crystal, symmetry, system, functional, remark, principal ¹³C hyperfine coupling constant of smallest magnitude [MHz], ¹³C hyperfine tensor eigenvalue with the second-largest absolute value [MHz], largest-magnitude principal component of the carbon-13 HFC tensor [MHz], part of the ¹³C hyperfine constant a_iso due to core-electron spin polarization [MHz]
4H-SiC, -, "complex of a Ti-for-Si substitution and a vacant Si site, 4H polytype, charge -3, spin 1/2, on the hexagonal site of Si and the quasi-cubic site of Si, about C1 symmetry, nucleus: C with 4 Si at 1.88 to 1.91 Å, 2.92 Å from the atom with the most spin", HSE06, -, 14.4, 14.7, 25.4, -3.44
alpha-quartz SiO2, P3221, "C on O's site next to Ga on Si's site, charge -1, spin 1, about C1 symmetry, nucleus: C with 1 Si at 1.77 Å and 1 Ga at 1.89 Å, part of the defect and with the most spin", HSE06, -, 30.6, 137, 142, -81.0
diamond cubic Si, Fd-3m, "Au on Si's site next to interstitial C, charge 0, spin 3/2, about Cs symmetry, nucleus: C with 3 Si at 1.81 to 1.83 Å, part of the defect and with the most spin", HSE06, a state with opposed spins is lower; the ground state is unsure, 1.51, 4.03, 51.7, -20.7
C, No. 227, "native C interstitial, charge -1, spin 1/2, about C2v symmetry, nucleus: C with 4 C at 1.40 to 1.58 Å, 2.2 Å from the atom with the most spin, mean of 2 alike", HSE06, -, 61.9, 63.2, 79.1, -3.87